DFT results

We ran HSE06 on pyrolusite (manganese dioxide) and found that its magnetic moment per atom is 0.00 μ_B/atom.

When TiNi4Al5 (space group P4/mmm) is calculated with vdW-DF-C09, the calculated bandgap is 0.00 eV.

We ran r2SCAN+rVV10 on TlCrF₆ (space group #148) (biaxial ε∥ = +1.5%, (0001) plane) and found that its maximum site-projected spin moment is 2.528 μ_B, its μ_orb of the most magnetic element is -0.029 μ_B, its ΔE vs. the undeformed cell is 0.838 meV per atom and its mean in-plane stress σ∥ (positive = tensile) is 0.660 GPa.

When CrCo2PtN (space group P4/mmm) is calculated with HSE06, the calculated bandgap is 0.00 eV.